Simulation summary

dissociation of adsorbed TiNF into adsorbed TiF and adsorbed N on the N/Ti-terminated (100) surface of TiN | rev-vdW-DF2 | Ti-N bond length in the transition state (breaking bond) 3.05 Å | abs(ν_imag) at the TS, rigid slab 87 1/cm | q_ads(TS), net Bader charge -0.50 e | ZPE correction to the forward barrier -0.02 eV
amorphous SiO2 film surface with an areal OH density of 4.1/nm², reaction Mo(CO)6 → Mo(CO)5* + CO at a full inhibitor layer of (dimethylamino)trimethylsilane (bound by SiMe3(NMe2) + H* → SiC3H9* + C2H7N; 2.8 per nm²), surface cell area 1.45 nm², p = 10 Pa | transition-state theory on rev-vdW-DF2//r2SCAN+rVV10 (remark: not checked against measurements; one patch of a glass that a learned potential made; the slab has a lower form; with estimated vibrations) | log10 of the net rate per site in s⁻¹ at 150 °C, ignoring competing reactions -22.8 | log10 of the net rate per site in s⁻¹ at 250 °C, ignoring competing reactions -18.5 | log10 of the net rate per site in s⁻¹ at 350 °C, ignoring competing reactions -15.6
amorphous-phase InGaZnO4, O atom (bonded to 2 In and 1 Ga; to 2 In, 1 Ga and 1 Zn without the defect; 2.95 Å from the defect) at an O vacancy (charge 0; the missing O was bonded to 2 Ga and 1 Zn; nearest metals Ga at 1.1 Å, Zn at 2.1 Å, Ga at 2.8 Å, Ga at 3.0 Å and Ga at 3.2 Å) | DFT (r2SCAN) (remark: such values missed their lab check; a learned potential made the glass) | NQCC C_Q for ¹⁷O 3.44 MHz | η (EFG) 0.28
single cobalt adatom on Mo(110) whose surface layer is a quarter Sn | r2SCAN+rVV10 (remark: this method missed its lab check on metal adatoms; the added element's arrangement is assumed) | ΔE_ads from the free atom (negative = exothermic) -3.764 eV
H-passivated Si(100)-2×1 surface made up of H–Si–Si–H dimers, band of the antisymmetric deformation of CH3 bonded to Si (6 modes per cell) at the reacting site after the step Si-H* + SiMe3Cl → Si-SiMe3* + HCl, 1.2 nm² per periodic cell | DFT-PBEsol (remark: the product may have lower forms) | intensity-weighted mean harmonic frequency 1374 1/cm
amorphous HfO2 film surface with an areal OH density of 6.7/nm², reaction [C11H19O2]* + HfCp(NMe2)3 → NMe2* + [C11H19O2]Hf(C5H5)(NMe2)2* (HfCp(NMe2)3 = (cyclopentadienyl)tris(dimethylamido)hafnium) at a full inhibitor layer of 2,2,6,6-tetramethyl-3,5-heptanedione (enol) (bound by Hthd + OH* → C11H19O2* + H2O; 1.7 per nm²), less one molecule per cell,, in-plane cell area 1.19 nm² | ωB97M-V//r2SCAN+rVV10 (remark: not checked against measurements; a product has no bond to the surface, and might desorb; one patch of a glass that a learned potential made) | adsorbed-product state energy with respect to the isolated reactants -0.65 eV
tantalum carbide TaC in Fm-3m, no. 225, O in an interstitial position (O_i), preferred site, O with 1 C nearest neighbors, H2O as O source and H2 as by-product | DFT (r2SCAN) (remark: not checked against measurements) | E_sol (no ZPE) 4.48 eV | ZPE-corrected solution energy 4.29 eV
reaction Ru(acac)(CO)* → Ru(acac)* + CO* on Ru(10-11), acac: acetylacetonate | rev-vdW-DF2 (remark: this method missed its lab check) | activation energy from the adsorbed reactant 0.50 eV
elementary step AlF2I* + * → AlFI* + F* on Al3Ti(110) with Al termination | rev-vdW-DF2 (remark: this method puts whole depositions too far uphill) | ΔE_rxn (species adsorbed separately) 0.48 eV
clean Ru(0001) vs. SiOCH modelled as methylated a-SiO2 with 2.8 Si-CH3/nm² and 1.4 OH/nm², initial uptake of RuO4 after the inhibitor butylphosphonic acid (100 Pa; a full layer wherever it stays), precursor partial pressure 10 Pa | transition-state theory on r2SCAN+rVV10 (no better than guessing on published processes) (remark: this method missed its lab check on sticking probabilities; first steps on ideal surfaces, not a film's selectivity; one patch of a glass that a learned potential made; the slab may have a lower form; this approach missed its lab check on selectivity; uptake on Ru(0001) may be too low; uptake on SiOCH may be too low) | base-10 logarithm of the uptake rate on Ru(0001) relative to SiOCH at 250 °C 2.0
single gas-phase pair of neutral Cl and Xe atoms, zero of energy at infinitely separated atoms, lowest electronic state obtained | scalar-relativistic r2SCAN (remark: not checked against measurements) | interatomic potential at 1.2 Å 84.53 eV | interatomic potential at 1.3 Å 57.66 eV | interatomic potential at 1.4 Å 39.27 eV | interatomic potential at 1.5 Å 26.93 eV | interatomic potential at 1.6 Å 18.63 eV | interatomic potential at 1.8 Å 8.856 eV
antiparallel PtS2 homobilayer with the stacking sequence AbC AcB, in-plane lattice strained -2% along both axes, site letters run upward, cations lowercase and anions uppercase | optB86b-vdW (remark: not checked against measurements; sensitive to the choice of valence shells) | distance from the top atomic plane of the lower layer to the bottom atomic plane of the upper layer 2.871 Å
wurtzite GaN alloyed with Sc at 50% of the cation sites, (0001) film, equibiaxial strain 0%, one SQS realization, cell contents Ga24Sc24N48 | r2SCAN+rVV10 (remark: not checked against measurements) | thickness coupling coefficient kt² 26.8 %
amorphous Al2O3 with 7.2 OH per nm², reaction O-H* + WCl5 → O-WCl4* + HCl, 1.11 nm² cell, gas at 10 Pa | transition-state theory on rev-vdW-DF2//r2SCAN+rVV10 (remark: this method missed its lab check on sticking probabilities; a lower path may exist; includes a surface proton's move; one patch of a glass that a learned potential made; the adsorbed molecule has a nearly broken bond; the slab has a lower form; with estimated vibrations) | log10 of the net rate per site in s⁻¹ at 150 °C, ignoring competing reactions 3.9 | log10 of the net rate per site in s⁻¹ at 250 °C, ignoring competing reactions 4.1 | log10 of the net rate per site in s⁻¹ at 350 °C, ignoring competing reactions 4.0 | log10 of the net rate per site in s⁻¹ at 450 °C, ignoring competing reactions 4.0
hydrogen abstraction from CH3CH2OH* by acac*, yielding CH3CH2O* and Hacac*, on Ir(111), Hacac: acetylacetone (enol), acac: acetylacetonate | rev-vdW-DF2 (remark: the saddle is only one stage's, and another may be higher; DFT didn't follow the whole path) | O-H bond length in the transition state (breaking bond) 1.17 Å | length of the forming O-H bond in the transition state 1.23 Å | abs(ν_imag) at the TS, rigid slab 409 1/cm | q_ads(TS), net Bader charge -0.63 e | ZPE correction to the forward barrier -0.09 eV
elementary step SiHOCH3* + * → SiOCH3* + H* on NbSi2(10-12) with Si termination | harmonic transition-state theory on r2SCAN+rVV10//rev-vdW-DF2 (remark: the same calculation in rev-vdW-DF2 missed its lab check on barriers; the surface itself rearranges) | log10 of the rate constant of the forward reaction in s⁻¹ at 200 °C 13.0 | log10 of the rate constant of the forward reaction in s⁻¹ at 300 °C 13.1 | log10 of the rate constant of the forward reaction in s⁻¹ at 400 °C 13.1